First-principles data

crystal	case	method	shortest nonbonded distance from adsorbate O to surface Mg [Å]	largest change in C-O bond length on adsorption [Å]	largest change in O-H bond length on adsorption [Å]	largest change in C-H bond length on adsorption [Å]
MeOH adsorbed on fluorinated MgO(111), with 13.1 bridging F per nm²	coverage 1.09 per nm², intact	r²SCAN+rVV10	3.11	0.002	0.001	0.001